Y₅RuAg₄ in P4/mmm, (1 0 1)-oriented surface, 10.3 Å film
functional: BEEF-vdW
WF: 3.57 eV

MgGa₂SiN₄ in I4̄2m, (1 0 0)-oriented surface, 9.1 Å film
functional: DFT-PBEsol
EA: 5.84 eV

NbNiAs in Pnma, (0 0 1)-oriented surface, 14.4 Å film
functional: DFT-PBEsol
density of states within about 0.2 eV of the Fermi energy: 0.559 states/eV per atom

BaLaFeBiO₆ in Cm, neutral interstitial H atom, 30-atom cell
functional: PBEsol+DMFT
maximum dynamically screened moment of a d shell in the paramagnetic state: 4.478 Bohr magnetons
maximum short-time (τ = 0) d-shell moment: 4.537 Bohr magnetons

Al₂AsSb in I4̄2d
functional: DFT-PBEsol
formation enthalpy: -0.27 eV per atom

La₈PtAu₂ in C2/m
functional: PET-MAD-S 1.6 (machine-learned potential)
lowest ω_opt(Γ) (< 0 if imaginary): -34.77 1/cm

La₈Sn₅P in I4̄
functional: mBEEF
density of states within about 0.4 eV of the Fermi energy: 0.692 states/eV per atom

Rb₃TaS₂Se₂ in Fmm2, neutral interstitial Xe atom, 32-atom cell
functional: DFT-r2SCAN
greatest distance moved by any host atom: 1.093 Å